{"formula": "gas-phase reaction Y(OMe)3 → YH(OMe)2 + HCHO", "xc": "transition-state theory on ωB97M-V//PBE0-D3(BJ)", "remark": "not checked against measurements; the saddle lies below the separated products", "log10 k_uni (s⁻¹) in the high-pressure limit at 200 °C": -10.6, "log10 k_uni (s⁻¹) in the high-pressure limit at 300 °C": -5.5, "log10 k_uni (s⁻¹) in the high-pressure limit at 400 °C": -1.9}
{"formula": "gas-phase reaction TaF4(NMe2) → TaHF4 + MeN=CH2", "xc": "transition-state theory on r2SCAN-D4//PBE0-D3(BJ)", "remark": "not checked against measurements; the saddle lies below the separated products", "log10 k_uni (s⁻¹) in the high-pressure limit at 400 °C": -1.0}